Calculated properties

| Formula | Space group | Case | Theory | Remark | Result |
|---|---|---|---|---|---|
| WS2 | - | sheet, +1.5% biaxial strain in its plane | r²SCAN | - | energy relative to the unstrained cell 7.253 meV/atom; mean in-plane stress, positive in tension 2.730 N/m |
| wurtzite BeO | - | +0.8% biaxial strain in the (10-10) plane | Tersoff (force field) | - | energy relative to the unstrained cell 1.508 meV/atom; mean in-plane stress, positive in tension 4.014 GPa |
| rhombohedral Zr3CN | R-3 | -3% biaxial strain in the (0001) plane, other dimensions held | PET-OMat-S (machine-learned potential) | - | energy relative to the unstrained cell 37.57 meV/atom; mean in-plane stress, positive in tension -13.76 GPa |
| Ge3Si5 | Amm2 | -1% biaxial strain in the (100) plane | GGA-PBEsol | - | energy relative to the unstrained cell 2.488 meV/atom; mean in-plane stress, positive in tension -1.918 GPa |
| trigonal HgZnSe2 | P3m1 | -1.2% uniaxial strain along [1-100] | GGA-PBEsol | - | energy relative to the unstrained cell 0.572 meV/atom; uniaxial stress, positive in tension -0.523 GPa |
| orthorhombic ZrTi3O8 | C222 | +2.4% biaxial strain in the (010) plane | r²SCAN | - | energy relative to the unstrained cell 12.27 meV/atom; mean in-plane stress, positive in tension 6.782 GPa |
| Zn2STe | P3m1 | -2.25% biaxial strain in the (11-20) plane, other dimensions held | GGA-PBEsol | - | energy relative to the unstrained cell 11.84 meV/atom; mean in-plane stress, positive in tension -3.553 GPa |
| defect chalcopyrite CdIn2Se4 | I-4 | +3.6% biaxial strain in the (100) plane | GGA-PBE | - | energy relative to the unstrained cell 7.023 meV/atom; mean in-plane stress, positive in tension 1.082 GPa |
| orthorhombic BiPd | Cmc21 | +1.5% uniaxial strain along [100] | SevenNet-0 (machine-learned potential) | - | energy relative to the unstrained cell 0.428 meV/atom; uniaxial stress, positive in tension 0.404 GPa |
| Cr3Si-type V3Pt | - | +3% biaxial strain in the (110) plane | GGA-PBE | doubtful | energy relative to the unstrained cell 26.30 meV/atom |
| NbP | I41md | +3% uniaxial strain along [001], other dimensions held | GGA-PBE | - | energy relative to the unstrained cell 11.22 meV/atom; uniaxial stress, positive in tension 7.347 GPa |
| tetragonal Ag2CuAl9 | P4/mmm | +0.8% biaxial strain in the (001) plane | PET-OMat-S (machine-learned potential) | - | energy relative to the unstrained cell 0.568 meV/atom; mean in-plane stress, positive in tension 0.700 GPa |